First-principles data

Compound & Space group & System & Theory & Remark & Result \\
\hline
gas-phase reaction SiEt(NMe2)3 → SiH(NMe2)3 + C2H4 & - & - & transition-state theory on ωB97M(2)//PBE0-D3(BJ) & not checked against measurements & decadic logarithm of k∞ in s⁻¹ at a temperature of 200 °C -28.7; decadic logarithm of k∞ in s⁻¹ at a temperature of 300 °C -21.5; decadic logarithm of k∞ in s⁻¹ at a temperature of 400 °C -16.5 \\
AlN(10-10), with one NH2 on each top Al and one H on each top N & - & band of the rock of NH2 bonded to Al (mixed with the Al-N stretch of NH2 bonded to Al; 4 modes per cell) at the reacting site before the step N-H* + Hf(NMe2)4 → N-Hf(NMe2)3* + HNMe2, 0.9 nm² cell & r2SCAN+rVV10 & less sure, as it couples to atoms that were held & relative contribution of the named vibration to the band 65 % \\
formation of H$_{2}$O and SiH$_{3}$(OH) from H$_{2}$O$_{2}$ and SiH$_{4}$ in aqueous solution & - & un-ionized molecules at 1 M in pure water, without explicit solvation & PBE0-D3(BJ)/SMD//B3LYP-D4 & checked against only a few measurements & G(products) − G(reactants) at 25 °C -406.2 kJ mol⁻¹ \\
gaseous RhBr3 & - & name: rhodium tribromide & r2SCAN-D4//ωB97X-D3(BJ) & a ground state's spin is unsure & singlet–triplet electronic energy gap (E$_{T}$ − E$_{S}$) -0.19 eV; quintet-state electronic energy relative to the singlet state -0.06 eV \\
HfO$_{2}$ (Pbcn, SG 60) with neodymium at 6.25% of cation sites, charge neutrality being kept by oxygen vacancies at 1.56% of oxygen sites & - & fully relaxed, single Hf$_{30}$Nd$_{2}$O$_{63}$ SQS & DFT-r2SCAN & not checked against measurements & energy relative to the polar o-phase (Pca2_1) 41.9 meV per formula unit \\
SiCl$_{2}$CH$_{3}$* → CH$_{3}$* + SiCl$_{2}$* on Si-terminated IrSi(011) (lattice parameters b < a < c) & - & - & r2SCAN+rVV10//rev-vdW-DF2 & the same calculation in rev-vdW-DF2 missed its lab check & activation energy (E$_{a}$) relative to the adsorbed reactant state 0.93 eV \\
an extra Ru atom in amorphous Ru46W28N26 & - & relaxed from the largest voids, mean over sites & PBEsol on r2SCAN geometries & the same calculation in r2SCAN missed its lab check; a learned potential made the glass; some hops end in hardly any well; the glass settled further at some sites; single hops understate the barrier to diffusion & lowest barrier for a single hop 1.18 eV; E$_{sol}$ at the saddle point of the easiest hop, referenced to bulk Ru 1.85 eV \\
AlN (wurtzite), Mg content 12.5% and W content 4.17% of cation sites & - & stress-free, Al$_{40}$Mg$_{6}$W$_{2}$N$_{48}$ SQS supercell, one configuration, monodomain & DFT-PBEsol & not checked against measurements & elastic tensor component C$_{11}$ 330 GPa; elastic tensor component C$_{12}$ 130 GPa; elastic tensor component C$_{13}$ 108 GPa; elastic tensor component C$_{33}$ 266 GPa; elastic tensor component C$_{44}$ 99 GPa \\
La3 Ni3 Zn1 & Cmcm, no. 63 & relaxed using the r2SCAN functional, a the shortest axis and c the longest & HSE06 + Boltzmann transport with a constant mean free path & the same calculation in r2SCAN missed its lab check; a component's sign depends on the scattering that is assumed & ordinary R$_{H}$ (B ∥ a, B → 0, 295 K) -3.63 ×10⁻¹⁰ m³/C; ordinary Hall effect (OHE) coefficient in a weak b-axis magnetic field at 295 K (negative for electrons) -0.910 ×10⁻¹⁰ m³/C; ordinary Hall coefficient R$_{0}$ in the low-field limit (T = 295 K, H ∥ c, negative for electrons) -2.15 ×10⁻¹⁰ m³/C; direction-averaged ordinary low-field Hall coefficient R$_{H}$ at 295 K (negative for electrons) -2.23 ×10⁻¹⁰ m³/C \\
Si(001) surface with a 2×1 surface unit cell and Cl termination & - & reaction SiH4(g) + Cl* → H* + SiH3Cl(g) (exchange with a surface group; the two bonds swap partners) at a surface Ge atom next to Si, slab model with a 2.36 nm² lateral cell & rev-vdW-DF2//r2SCAN+rVV10 & not checked against measurements; other bonds change too & barrier height referenced to the adsorbed state 1.27 eV; apparent activation energy (TS relative to the separated reactants) 1.14 eV; reverse activation barrier measured from the adsorbed final state 1.21 eV \\
Ru in place of one Ir atom 3.8 Å below the Ir(100) surface & - & - & BEEF-vdW on rescaled rev-vdW-DF2 geometries & the same calculation in rev-vdW-DF2 missed its lab check on pure metals; the real surface reconstructs, unlike this one & substitution energy E$_{sub}$ (Ru on the Ir site, elemental solid reference states) -0.10 eV \\
hydroxylated α-cristobalite SiO$_{2}$(101) (single silanols, 4.9 OH/nm²) & - & Hf atom (in C3H9HfO3; bonded to 3 O, and to 2 O of the surface) of the adsorbed product of the step O-H* + Hf(OMe)4 → O-Hf(OMe)3* + MeOH, coverage = 0.61/nm2 & PBEsol ΔSCF on r2SCAN+rVV10 geometries & not checked against measurements; the product may have lower forms; less sure for a transition metal in a compound & core-level Hf 4f7/2 binding-energy shift (relative to Hf bonded to 4 O in gaseous Hf(OMe)4) 0.69 eV \\
OH-terminated α-Al$_{2}$O$_{3}$(0001) with 15.3 bridging OH nm⁻² & - & band of the C-H stretch of CH3 bonded to O (one mode per cell) at the reacting site after the step O-H* + Hf(OMe)4 → O-Hf(OMe)3* + MeOH, computational cell 1.4 nm² in area & r2SCAN+rVV10 & not checked against measurements; the product may have lower forms & IR intensity per cell with the field normal to the surface 6.6 km/mol \\
Si(100)-(2×1):H with one H bonded to each Si of every dimer & - & band of the bend of SiH bonded to three Si (2 modes per cell) at the reacting site before the step Si-H* + AlMe3 → Si-AlMe2* + CH4, computational cell 1.2 nm² in area & rev-vdW-DF2 & not checked against measurements & IR intensity per cell with the field normal to the surface 0.2 km/mol \\
Rh1 Si1 & Pnma, no. 62 & diffusion of interstitial B, B$_{2}$H$_{6}$/H$_{2}$ atmosphere with 1 bar of each gas, along the fastest direction [100], extrapolated from the dilute regime assuming no compound forms & PBEsol + harmonic transition-state theory on rescaled r2SCAN geometries and vibrations & not checked against measurements & base-10 logarithm of the permeability in atoms per meter per second at 100 °C -3.5; base-10 logarithm of the permeability in atoms per meter per second at 400 °C 10.4 \\
tungstenite (WS$_{2}$) & P6$_{3}$/mmc, no. 194 & Cr substituting for W & DFT-HSE06 & this method missed its lab check & maximum stable charge state, q$_{max}$ 0.00 e; lowest stable charge state -1 e \\
the asymmetric 35.4° grain boundary (1 -4 1)/(-11 -4 5) (Σ27) in bcc Ta & - & - & PBEsol with spin–orbit coupling + Landauer transport & the same calculation in r2SCAN missed its lab check & specific resistance (resistance × area) 0.824 fΩ m²; ⟨R⟩ for electrons impinging from the (1 $\bar{4}$ 1) grain 59.8 %; ⟨R⟩ for electrons impinging from the ($\bar{1}$1 $\bar{4}$ 5) grain 59.2 %; Landauer conductance per unit area 0.7217 ×10¹⁵ S/m² \\
amorphous InGaZnO4 (cooled at 270 K/ps) & - & O atom (bonded to 1 In and 2 Ga; 3.05 Å from the defect) at an O vacancy holding one H (charge -1; as H on metal; the missing O was bonded to 1 In and 2 Ga; nearest metals Ga at 1.7 Å, Ga at 1.8 Å, In at 2.5 Å, Ga at 3.4 Å and Zn at 3.4 Å) & HSE06 on r2SCAN geometries & such values missed their lab check; a learned potential made the glass; metals trap two of the electrons, and in HSE06 such forms are almost never as stable as charge +1; includes a lasting rearrangement of the glass & ¹⁷O quadrupole coupling constant (C_Q) 5.29 MHz \\
bare Ru(0001) & - & band of the umbrella of CH3 bonded to three Ru (one mode per cell) at the reacting site before the step Me* + H* → CH4 (earlier: CH4 dissociates at a bond to H), 1.0 nm² cell & DFT-PBEsol & not checked against measurements & IR intensity per cell with the field normal to the surface 21 km/mol \\
wurtzite GaN & P63mc & Si on N's site, net spin 1 μB at charge +2 and 2 μB at charge +1, in a metastable form at charge +1 & DFT-HSE06 & it has rearranged away from the named sites; one charge is never the lowest (negative U); the same atoms are lower as another defect; from an extrapolated curve; such barriers missed their lab check, and real ones can be far lower & electron capture barrier E$_{b}$ (classical, CCD, initial charge state q = +2) 0.00 eV \\
splitting of chemisorbed CH$_{3}$O into adsorbed CH$_{3}$ and an oxygen adatom on Si-terminated NbSi$_{2}$(10$\bar{1}$2) & - & - & RPBE//rev-vdW-DF2 & a structure isn't fully relaxed; the surface itself rearranges & activation energy (E$_{a}$) relative to the adsorbed reactant state 1.47 eV \\
glassy Si$_{3}$N$_{4}$ & - & reaction Si-N + HCl → Si-Cl + H-N of one molecule with one Si-N bond, single 1.77 Å bond picked for low TS energy, attacked Si 4-fold coordinated by N, leaving N 3-fold coordinated by Si with its other bonds at 108° and 123° to this one & r2SCAN on r2SCAN+rVV10 geometries & the same calculation in r2SCAN+rVV10 missed its lab check on reaction energies; a learned potential made the glass; the molecule splits at another bond first; the attacked bond doesn't fully break & reaction energy relative to the gas-phase molecule and the pristine glass (negative = exothermic) 1.77 eV \\
gas-phase reaction BH2(OH) → BH2 + OH & - & - & PBE0-D3(BJ) & - & interatomic distance from boron to the oxygen atom of the leaving ligand in the reactant 1.348 Å; total Wiberg-Mayer bond order to the leaving ligand 1.30; relaxed bond stiffness (inverse compliance) of the bond being cleaved 685 N/m; atoms-in-molecules (AIM) charge on the leaving ligand in the reactant -0.78 e; vertical electronic dissociation energy (unrelaxed fragments) 647 kJ mol⁻¹ \\
the reaction N2H4* → NH2NH* + H* on Mo(110) precovered with 1.1 PhEt per nm² & - & 1.75 nm² cell, PhEt: ethylbenzene & harmonic transition-state theory on RPBE//rev-vdW-DF2 & any barrier to entering the layer is left out & base-10 logarithm of the reaction probability per incident gas molecule at 300 °C, if not blocked by the layer -2.6 \\
Ca1 Hg3 & P6$_{3}$/mmc, no. 194 & r2SCAN-relaxed structure & r2SCAN with spin–orbit coupling + Boltzmann transport with a constant relaxation time & the same calculation in r2SCAN missed its lab check on Hall coefficients for a constant mean free path; a component's sign depends on the scattering that is assumed & ordinary R$_{H}$ (B ∥ a, B → 0, 295 K) -2.11 ×10⁻¹⁰ m³/C; ordinary Hall coefficient R$_{0}$ in the low-field limit (T = 295 K, H ∥ c, negative for electrons) -0.536 ×10⁻¹⁰ m³/C; direction-averaged ordinary low-field Hall coefficient R$_{H}$ at 295 K (negative for electrons) -1.58 ×10⁻¹⁰ m³/C \\
a free-standing (011) film of 8 cation layers cut from polar orthorhombic (Pca21) ZrO2 & - & polar axis c, with 2 × (F⁻ added on the positive face and O replaced by F on the negative face) per 38 Å² cell & r2SCAN on r2SCAN+rVV10 geometries & not checked against measurements; it may have no barrier to the lower form; only metastable & vacuum level on the side the polarization points toward minus that on the opposite side 0.30 eV \\
Li adatom on freestanding monolayer 1T-SnS$_{2}$ & - & - & rev-vdW-DF2 & depends on the cell's size; not checked against measurements & defect formation energy in the neutral charge state, with the Li chemical potential set by bcc Li -1.41 eV \\
β-Ga$_{2}$O$_{3}$ & C2/m, no. 12 & H substituting for O, 4i lattice site, nearest-neighbour shell of 3 Ga atoms, mean separation 1.87 Å & DFT-r2SCAN & - & r$_{min}$(H–Ga), charge state q = +1 1.72 Å; H dopant offset from the lattice site at q = +1 0.31 Å; r$_{min}$(H–Ga), charge state q = -1 1.50 Å; H dopant offset from the lattice site at q = -1 0.64 Å \\
Rh2 Si1 & Pnma, no. 62 & Cl substituting for Si & RPBE & not checked against measurements & defect formation energy relative to the lowest-energy Cl site at the Rh-rich limit where a native defect becomes spontaneous 0.00 eV; defect formation energy relative to the lowest-energy Cl site at the Si-rich limit where a native defect becomes spontaneous 1.94 eV; ΔE$_{f}$ relative to the most stable Cl site (midpoint chemical potentials) 0.00 eV \\
La-substituted wurtzite AlN (4.17% cation-site substitution) & - & fully relaxed, single Al$_{46}$La$_{2}$N$_{48}$ SQS & DFT-HSE06 & the same calculation in r2SCAN+rVV10 missed its lab check & high-frequency dielectric constant perpendicular to the c axis 4.34; ion-clamped dielectric constant parallel to c 4.50 \\
amorphous Ga-Zn oxide (Ga:Zn = 1:2) & - & O atom (bonded to 4 Zn; 3.61 Å from the defect) at interstitial H (charge -1; as H on metal; nearest metals Ga at 1.5 Å, Zn at 2.2 Å, Zn at 2.3 Å, Zn at 2.9 Å and Zn at 3.4 Å) & DFT-r2SCAN & such values missed their lab check; a learned potential made the glass; usually not the lowest form at this charge & ¹⁷O quadrupole coupling constant (C_Q) -2.08 MHz; quadrupole asymmetry parameter η 0.84 \\
amorphous In-Ga-Zn-O (In:Ga:Zn = 1:3:6) & - & O atom (bonded to 1 In, 1 Ga and 1 Zn at 1.82 to 2.09 Å), undefected host, quenched structure no. 4 & HSE06 on r2SCAN geometries & such values missed their lab check; a learned potential made the glass & ¹⁷O quadrupole coupling constant (C_Q) 5.12 MHz \\